Computed values

We ran PBEsol on SrMg4Ag5 in P4/mmm and found that its lowest zone-center optical phonon frequency (negative if imaginary) is 45.07 cm^-1.
When C15H10O2 in P-1 is calculated with rVV10, the lowest zone-center optical phonon frequency (negative if imaginary) is 36.11 cm^-1.
When Sr2NF in Fd-3m is calculated with SevenNet-l3i5+D3(BJ) (machine-learned potential), the lowest zone-center optical phonon frequency (negative if imaginary) is 90.19 cm^-1.
When Nb3Mn2Pd in P4/mmm is calculated with MACE-MPA-0 (machine-learned potential), the lowest zone-center optical phonon frequency (negative if imaginary) is 49.44 cm^-1.